DFT results

## PbSi₄C₅ (space group P3m1)
HSE06@PBE results
calculated smallest direct gap: 1.973 eV

## GdPt₄In (space group F4̄3m), +1.5% biaxial strain in (001), no Poisson relaxation
GGA-PBEsol results
⟨d_NN⟩: 2.834 Å
shortest Gd–X distance (X in the first shell): 3.144 Å
longest Gd bond length in the first coordination shell: 3.304 Å

## AlB5N6 (space group Amm2)
HSE06@PBE results
calculated smallest direct gap: 4.465 eV

## Sr₂ZrPbO₆ (space group Pmm2)
GGA-PBE results
remark: doubtful: it includes the strain energy of another functional's geometry
formation energy per atom: -2.40 eV/atom